DFT results

Formula, Symmetry, expt., Theory, Energy of formation [eV/atom]
Na2AlGe, "P4/nmm, No. 129", -, DFT (r2SCAN), -0.17
BaCN2, "P63/mmc, No. 194", BaCN2 (phase not stated): formation enthalpy = -63.8 kcal/mol (298 K), DFT (PBEsol), -0.79
Cs2NaAsI6, "Fm-3m, No. 225", -, r2SCAN+rVV10, -1.09
CaCdIn6, Fm-3m, -, DFT (r2SCAN), -0.17
Ba2AuBO3, P-3m1, -, r2SCAN+rVV10, -2.50
La3Lu, "Pm-3m, No. 221", -, DFT (r2SCAN), 0.03
Y2NiO2, "I4/mmm, No. 139", -, DFT (r2SCAN), -2.37
Pd2PtSe2Br2, "Immm, No. 71", -, r2SCAN+rVV10, -0.37